Be4 Hg1 Se2 Te3 (R3m, No. 160) was studied in r2SCAN (remark: without LO-TO splitting), where its highest-frequency Γ mode without LO–TO splitting equals 523 1/cm. rubidium potassium iridium bromide (Rb2KIrBr6) (Fm-3m, No. 225) was studied in rev-vdW-DF2, where its harmonic average of the effective mass of holes over crystal directions equals 2.314 m_e, its modulus of rigidity (Hill average) equals 8.67 GPa, its Young's modulus (Voigt–Reuss–Hill average) equals 22.64 GPa, its C11 equals 48.49 GPa, its C12 equals 4.93 GPa and its C44 equals 4.15 GPa. Within PBEsol, O4 Se3 Y4 (Amm2, No. 38) is found to have a cell volume per atom of 17.5 Å³ per atom. Measurements on C1 K1 N1 (Fm-3m) find a formation enthalpy of -113 kJ/mol, or -0.3904 eV/atom (298 K). Within vdW-DF-cx, C1 K1 N1 (Pmmn, No. 59) is found to have a formation energy of -0.39 eV atom⁻¹.